PBE+U gives Ni4SnO8 (space group R-3m) a ΔHf of -1.13 eV/atom.